MACE-MPA-0 (machine-learned potential) predicts that normal spinel Zn2SnO4 (Fd-3m) has a longitudinal wave speed c_L in a polycrystal of 5.915 km s⁻¹, a speed of sound (shear waves, polycrystal) of 2.797 km s⁻¹ and a θ_D from elastic constants of 409.7 K.

GGA-PBEsol gives rock-salt SrS (Fm-3m) a longitudinal wave speed c_L in a polycrystal of 5.168 km s⁻¹, a speed of sound (shear waves, polycrystal) of 3.049 km s⁻¹ and a θ_D from elastic constants of 336.6 K.

r2SCAN meta-GGA gives zinc-blende SiGe a longitudinal wave speed c_L in a polycrystal of 6.620 km s⁻¹, a speed of sound (shear waves, polycrystal) of 4.039 km s⁻¹ and a θ_D from elastic constants of 478.3 K.

PET-OMAD-S+D3(BJ) (machine-learned potential) gives Ga2In3Al5As10 (Pm) a longitudinal wave speed c_L in a polycrystal of 4.752 km s⁻¹, a speed of sound (shear waves, polycrystal) of 2.552 km s⁻¹ and a θ_D from elastic constants of 295.7 K.